Computed values

Within TM, Si substituting for As in CeNiAs [P-6m2] (1 in 8) is found to have a net spin moment of the cell of 5.8 μB and a largest spin moment on one atom of 0.634 μB.
Within r²SCAN, the (110) surface plane of monoclinic VNiGe [P21/m, #11] (11.3 Å thick) is found to have a work function of 4.16 eV.
A two-dimensional crystal of monoclinic Ta2W2MoS10 [Cm, #8] (layer count 2) was studied in optB88-vdW, where its density of states within about 0.2 eV of the Fermi level equals 0.254 states/eV per atom.
Within GGA-PBEsol, the point defect V_Te^0 in tetragonal Hg4S2SeTe [I-42m, #121] (vs. pure elements, 32 atoms/cell) is found to have a defect formation energy of 1.50 eV.
hexagonal NbMo3C2N2 [P-6m2, #187] was studied in HSE06, where its density of states within about 0.4 eV of the Fermi level equals 0.197 states/eV per atom.
Within r²SCAN+SOC, the (100) surface plane of orthorhombic MoPd2 [Cmcm, #63] (12.3 Å thick) is found to have a density of states within about 0.2 eV of the Fermi level of 0.934 states/eV per atom.
Within r²SCAN+SOC, hexagonal VB2 is found to have a density of states within about 0.4 eV of the Fermi level of 0.371 states/eV per atom.
Within r²SCAN, the point defect C_N (site 3 of 4) in orthorhombic ordered Sc0.75In0.25N [Cmmm, #65] (1 in every 16 substituted) is found to have a lattice constant a of 6.431 Å, a lattice constant b of 12.88 Å, a lattice constant c of 4.560 Å, a mean distance from the doped site to its 6 nearest neighbours of 2.287 Å and a change in volume per atom of 0.765 %.